At the HSE06+D3 level, AlLiP2S6 in P-31c, #163 shows a ΔHf of -0.8 eV per atom.